Computed values

Compound & System & Theory & Remark & Shortest O–H bond length [Å] & Largest bonded O–H distance [Å] & d_O-Hf [Å] & Hydrogen-bond distance to the H of the donor O–H group [Å] & Minimum d(H···A) for hydrogen bonds donated to O [Å] \\
\hline
amorphous HfO2 surface with OH at an areal density of 6.7 nm⁻² & surface O atom (bonded to 2 H and Hf; accepting an H bond from O, donating 2 H bonds to O; 1.5 Å below the adsorbate-free surface's top heavy atom) beside reacted hexafluoroacetylacetone (enol) (split into C5HF6O2 (on Hf) and H (on O)), at a coverage of 0.84/nm² & r2SCAN+rVV10 & one small patch, and a learned potential made the glass; other products may be lower & 0.99 & 1.01 & 2.26 & 2.22 & 1.68 \\